First-principles data

At the r2SCAN+rVV10 with HSE06 band edges level, tetragonal CuAlSe2(101) on rhombohedral GeTe(11-20) shows an Ev(film) - Ev(substrate) of -1.01 eV and an Ec(film) - Ec(substrate) of 0.594 eV. At the r2SCAN+rVV10 with HSE06 band edges level, C2/c BiVO4(010) on F-43m ZnS(110) shows an Ev(film) - Ev(substrate) of -1.36 eV and an Ec(film) - Ec(substrate) of -1.63 eV. At the r2SCAN+rVV10 with HSE06 band edges level, P3121 BaZnO2(0001) on R-3m Al4C3(0001), fit 2 shows an Ev(film) - Ev(substrate) of -1.64 eV and an Ec(film) - Ec(substrate) of 0.201 eV. At the r2SCAN+rVV10 with HSE06 band edges level, Fm-3m AgBr(100) on P63/mmc WSe2(0001), fit 2 shows an Ev(film) - Ev(substrate) of -0.492 eV and an Ec(film) - Ec(substrate) of 0.0371 eV. At the r2SCAN+rVV10 with HSE06 band edges level, orthorhombic CsS(101) on cubic CdSe(110) shows an Ev(film) - Ev(substrate) of 0.0646 eV and an Ec(film) - Ec(substrate) of 1.38 eV. According to r2SCAN+rVV10 with HSE06 band edges, trigonal Mg3Sb2(0001) on rhombohedral YOF(01-12), coincidence cell 2 has an Ev(film) - Ev(substrate) of 4.53 eV and an Ec(film) - Ec(substrate) of -1.61 eV. According to r2SCAN+rVV10 with HSE06 band edges, Fm-3m PbF2(111) on C2/c Bi2Se3O10(100) has an Ev(film) - Ev(substrate) of 0.766 eV and an Ec(film) - Ec(substrate) of 1.50 eV. At the r2SCAN+rVV10 with HSE06 band edges level, cubic CsPbBr3(110) on tetragonal CuGaS2(101) shows an Ev(film) - Ev(substrate) of -0.0499 eV and an Ec(film) - Ec(substrate) of -1.21 eV. According to r2SCAN+rVV10 with HSE06 band edges, Pnma InSbS3(001) on P-4m2 InGaSb2(100) [zincblende (110)] has an Ev(film) - Ev(substrate) of -1.81 eV and an Ec(film) - Ec(substrate) of 0.226 eV. According to r2SCAN+rVV10 with HSE06 band edges, TiO2(100) (P42/mnm) on cubic CrN(100) has an Ev(film) - Ev(substrate) of -1.97 eV and an Ec(film) - Ec(substrate) of -0.212 eV. According to r2SCAN+rVV10 with HSE06 band edges, cubic ZnSe(110) on cubic BaSnO3(110), coincidence cell 4 has an Ev(film) - Ev(substrate) of 1.28 eV and an Ec(film) - Ec(substrate) of 1.03 eV. At the r2SCAN+rVV10 with HSE06 band edges level, F-43m GaN(110) on I4mm BaSrTi2O6(100) [perovskite (110)] shows an Ev(film) - Ev(substrate) of 1.35 eV and an Ec(film) - Ec(substrate) of 1.04 eV. At the r2SCAN+rVV10 with HSE06 band edges level, cubic Sc2O3(110) on cubic C(110) shows an Ev(film) - Ev(substrate) of -2.18 eV and an Ec(film) - Ec(substrate) of -1.80 eV. According to r2SCAN+rVV10 with HSE06 band edges, tetragonal MgSiAs2(101) on cubic InAs(100) has an Ev(film) - Ev(substrate) of -0.471 eV and an Ec(film) - Ec(substrate) of 0.995 eV. At the r2SCAN+rVV10 with HSE06 band edges level, tetragonal TeO2(110) on trigonal Sm2O2S(0001) (remark: 4f levels left out) shows an Ev(film) - Ev(substrate) of -0.665 eV and an Ec(film) - Ec(substrate) of -0.473 eV. According to r2SCAN+rVV10 with HSE06 band edges, orthorhombic Na2PtO2(011) on hexagonal MoTe2(0001) has an Ev(film) - Ev(substrate) of 0.133 eV and an Ec(film) - Ec(substrate) of 2.11 eV. At the r2SCAN+rVV10 with HSE06 band edges level, R-3c Ga2O3(10-11) on P42/mnm SnO2(100) shows an Ev(film) - Ev(substrate) of 0.635 eV and an Ec(film) - Ec(substrate) of 2.42 eV. At the r2SCAN+rVV10 with HSE06 band edges level, hexagonal YCuO2(11-22) on cubic CdS(110), coincidence cell 2 shows an Ev(film) - Ev(substrate) of 0.425 eV and an Ec(film) - Ec(substrate) of 2.24 eV. At the r2SCAN+rVV10 with HSE06 band edges level, M'-type GdTaO4(010) on rhombohedral SnSb2Te4(0001) (remark: 4f levels left out) shows an Ev(film) - Ev(substrate) of -3.39 eV and an Ec(film) - Ec(substrate) of 1.99 eV. According to r2SCAN+rVV10 with HSE06 band edges, cubic NbRuSb(110) on cubic InP(110) has an Ev(film) - Ev(substrate) of 1.10 eV and an Ec(film) - Ec(substrate) of 0.714 eV. At the r2SCAN+rVV10 with HSE06 band edges level, Cmcm TlI(010) on Fd-3m Si(111), fit 2 shows an Ev(film) - Ev(substrate) of -0.775 eV and an Ec(film) - Ec(substrate) of 0.359 eV. According to r2SCAN+rVV10 with HSE06 band edges, rhombohedral AlF3(10-14) on cubic ZnSe(110) has an Ev(film) - Ev(substrate) of -6.24 eV and an Ec(film) - Ec(substrate) of 2.17 eV. According to r2SCAN+rVV10 with HSE06 band edges, Fm-3m ZrO2(111) on Fm-3m PbS(100) has an Ev(film) - Ev(substrate) of -2.92 eV and an Ec(film) - Ec(substrate) of 1.63 eV. At the r2SCAN+rVV10 with HSE06 band edges level, monoclinic ScNbO4(110) on tetragonal InGaAs2(100) [zincblende (110)], coincidence cell 2 shows an Ev(film) - Ev(substrate) of -3.63 eV and an Ec(film) - Ec(substrate) of 0.946 eV. At the r2SCAN+rVV10 with HSE06 band edges level, P-31m BaSb2O6(10-12) on P63mc GaN(11-20) shows an Ev(film) - Ev(substrate) of -2.60 eV and an Ec(film) - Ec(substrate) of -0.939 eV. According to r2SCAN+rVV10 with HSE06 band edges, F-43m InSb(110) on R3m Ga3PO7(11-20) has an Ev(film) - Ev(substrate) of 3.13 eV and an Ec(film) - Ec(substrate) of -2.25 eV. At the r2SCAN+rVV10 with HSE06 band edges level, P42/mnm GeO2(100) on I41/amd Mg2NF(001) shows an Ev(film) - Ev(substrate) of -2.07 eV and an Ec(film) - Ec(substrate) of -1.99 eV. According to r2SCAN+rVV10 with HSE06 band edges, cubic Xe(110) on zinc-blende BN(110) has an Ev(film) - Ev(substrate) of -0.177 eV and an Ec(film) - Ec(substrate) of 1.00 eV. According to r2SCAN+rVV10 with HSE06 band edges, rhombohedral TlBiS2(10-11) on cubic Si(100), coincidence cell 3 has an Ev(film) - Ev(substrate) of -0.0702 eV and an Ec(film) - Ec(substrate) of -0.789 eV. According to r2SCAN+rVV10 with HSE06 band edges, cubic ScN(100) on orthorhombic AlGaN2(010) [wurtzite (10-10)] has an Ev(film) - Ev(substrate) of 1.78 eV and an Ec(film) - Ec(substrate) of -1.68 eV. At the r2SCAN+rVV10 with HSE06 band edges level, hexagonal BaAgP(0001) on hexagonal MoSe2(0001) shows an Ev(film) - Ev(substrate) of 1.02 eV and an Ec(film) - Ec(substrate) of 0.358 eV. According to r2SCAN+rVV10 with HSE06 band edges, rhombohedral GeSb2Te4(0001) on monoclinic ZrS3(001) has an Ev(film) - Ev(substrate) of 1.82 eV and an Ec(film) - Ec(substrate) of 0.0813 eV.